Task: estimate the transition-state theory on optB88-vdW//r2SCAN+rVV10 result for bis(ethylcyclopentadienyl)ruthenium adsorbed on a full inhibitor layer of (dimethylamino)trimethylsilane (bound by SiMe3(NMe2) → SiC3H9* + C2H6N*; 0.8 per nm²) on amorphous HfO2 with no terminating surface groups (1.19 nm² supercell, gas pressure 10 Pa) (remark: not checked against measurements; one patch of a glass that a learned potential made; with estimated vibrations).
Answer: log10 of the equilibrium site occupancy (fraction of sites) by the intact molecule at 250 °C, neglecting reactions -2.7

Q: What does transition-state theory on rev-vdW-DF2//r2SCAN+rVV10 give for the reaction C4H9S* → C4H8 + S* + H* at a full inhibitor layer of butanethiol (bound by BuSH → C4H9S* + ½ H2; 5.3 per nm²) on W(110), with half a layer of O in threefold hollows (2×1) (1.70 nm² cell) (remark: r2SCAN+rVV10 missed its lab check on layers' densities and losses; a higher saddle may lie on the way; the loss may only thin the layer; with estimated vibrations)?
A: The base-10 logarithm of the per-site net rate in s⁻¹ at 150 °C, assuming no competing reactions is -5.9, the base-10 logarithm of the per-site net rate in s⁻¹ at 250 °C, assuming no competing reactions is -2.1, the base-10 logarithm of the per-site net rate in s⁻¹ at 350 °C, assuming no competing reactions is 0.4 and the base-10 logarithm of the per-site net rate in s⁻¹ at 450 °C, assuming no competing reactions is 2.2.

Q: What does r2SCAN+rVV10 give for the reaction Ru(tmm)(CO)3 → Ru(tmm)(CO)2* + CO* (Ru(tmm)(CO)3 = tricarbonyl(trimethylenemethane)ruthenium) at a full inhibitor layer of diethyl disulfide (bound by Et2S2 → 2 C2H5S*; 2.8 per nm²) on bare (100) face of TiN (simulation cell cross-section 1.78 nm²)?
A: The net Bader charge of the reacting Ti atom at the TS is 1.91 e, the net Bader charge of the reacting Ru atom at the TS is 0.79 e and the net Bader charge of the reacting C atom at the TS is 1.06 e.

Task: estimate the optB88-vdW//r2SCAN+rVV10 result for the reaction [C8H18O3P]H* + Ru(EtCp)2 → [C8H18O3P]Ru(EtCp)* + EtCpH (Ru(EtCp)2 = bis(ethylcyclopentadienyl)ruthenium) at a full inhibitor layer of octylphosphonic acid (bound by OctPO3H2 → PC8H18O3* + ½ H2; 5.7 per nm²), less one molecule per cell, on Ru(0001) (clean surface) (simulation cell cross-section 1.57 nm²) (remark: not checked against measurements; a higher saddle may lie on the way; an inhibitor lifts off the surface, over an unknown barrier; an unconfirmed saddle; the reference layer relaxed to a lower form).
Answer: transition-state energy referenced to the reactants at infinite separation 2.58 eV and E_a from the adsorbed state 3.52 eV

Q: What does transition-state theory on ωB97M-V//r2SCAN+rVV10 give for the reaction O-[C3H9Si]* + SiH2I2 → O-SiH2I* + [C3H9Si]I at a full inhibitor layer of (dimethylamino)trimethylsilane (bound by SiMe3(NMe2) + H* → SiC3H9* + C2H7N; 2.8 per nm²), less one molecule per cell, on amorphous SiO2 with 4.1 OH/nm² (1.45 nm² supercell, gas pressure 10 Pa) (remark: not checked against measurements; one patch of a glass that a learned potential made; the slab has a lower form; with estimated vibrations)?
A: The base-10 logarithm of the per-site net rate in s⁻¹ at 250 °C, assuming no competing reactions is -18.4, the base-10 logarithm of the per-site net rate in s⁻¹ at 400 °C, assuming no competing reactions is -14.5 and the base-10 logarithm of the per-site net rate in s⁻¹ at 550 °C, assuming no competing reactions is -12.0.

Task: estimate the rev-vdW-DF2//r2SCAN+rVV10 result for HfCl4 adsorbed on a full inhibitor layer of 1,3-diisopropylimidazol-2-ylidene (bound by IiPr → IiPr*; 1.3 per nm²), less one molecule per cell, on Cu(111) (clean surface) (simulation cell cross-section 1.48 nm²) (remark: not checked against measurements).
Answer: adsorption energy for molecular (undissociated) adsorption, negative if favourable -1.11 eV